We ran RPBE on rescaled r2SCAN geometries on the bound vacancy–boron pair in Ru (space group P63/mmc) (vacancies in thermal equilibrium, B2H6 and H2 partial pressures of 1 bar each, neglecting compound formation) (remark: not checked against measurements; beyond the dilute limit, so only a formal value) and found that its log10 of the boron solubility (atoms per host atom) at 800 °C is -1.6.

When an O atom (bonded to 1 In, 1 Ga and 1 Zn at 1.84 to 2.08 Å) (the higher in coupling of 2 such) in InGaZnO4 in a low-density amorphous state at 5.24 g/cm³ (no defects, quench #5) is calculated with LAK on r2SCAN geometries (remark: such values missed their lab check; a learned potential made the glass), the ¹⁷O quadrupolar coupling constant C_Q is 4.06 MHz.

When the aqueous cleavage of the Hf-O bond of Hf(OH)3-OTi(OH)3 (a cluster model of doped or mixed HfO2) by HF2⁻ (3 additional explicit waters, etchant concentration 1 mol/L, via initial coordination of the entering group to the metal) is calculated with PBE0-D3(BJ)/SMD//B3LYP-D4 (remark: this method missed its lab check; the vibrations don't confirm a saddle; includes the metal's uptake of water; the metal may hold too few waters; forms with a further bridge, which can be much lower, were left out), the Gibbs free energy of the first transition state (Hf-F bond formation) relative to the separated reactants at 25 °C is -6.3 kJ mol⁻¹.

We ran DFT-LDA on HfO2:(Al,V) in the polar Pca2₁ phase, on 6.25% and 6.25% of cation sites respectively (fully relaxed Hf28Al2V2O64 supercell, one special quasi-random structure) and found that its mean static dielectric constant at fixed strain is 25.3, its ε_a at fixed strain (static, long axis) is 22.0, its static dielectric constant along b at fixed strain is 27.9 and its static k value along the polar c axis at fixed strain is 26.1.

When the gas-phase DEA pathway from Ta(OH)4 to the fragment anion OH⁻ and its neutral counterpart Ta(OH)3 is calculated with ωB97M-V//ωB97X-D3(BJ) (remark: not checked against measurements), the minimum energy thermochemically required for the reaction at 0 K is 2.66 eV.

When an O atom (bonded to 4 In; 3.50 Å from the defect) at interstitial H (charge -1; as a hydroxyl; nearest metals Zn at 2.4 Å, Ga at 2.5 Å, In at 2.7 Å, In at 2.7 Å and In at 2.7 Å) in amorphous 2:1:3 indium-gallium-zinc oxide is calculated with r2SCAN meta-GGA (remark: such values missed their lab check; a learned potential made the glass; metals trap two of the electrons, and in HSE06 such forms are almost never as stable as charge +1; includes a lasting rearrangement of the glass), the ¹⁷O quadrupolar coupling constant C_Q is 2.60 MHz and the quadrupolar asymmetry is 0.82.

We ran HSE06 ΔSCF on r2SCAN+rVV10 geometries on a C atom (bonded to 3 C and Ru; one of 2 alike) of gaseous bis(ethylcyclopentadienyl)ruthenium (Ru(EtCp)2) (isolated molecular species) (remark: its lab check passed, but lacked some of these elements) and found that its E_B(C 1s) (E_vac = 0, calibrated to one experimental line) is 290.06 eV and its C 1s chemical shift referenced to the carbon atom bonded to 4 H in the free CH4 molecule is -0.78 eV.

When paired Ru and Al vacancies in Ru2Al3 (space group I4/mmm) is calculated with PBEsol + transition-state theory with r2SCAN vibrations (remark: the same calculation in r2SCAN missed its lab check on diffusion in compounds; uses lower magnetic states in which it wasn't relaxed), the log10 of the defect diffusivity in the basal plane in cm²/s at 300 °C is -16.3.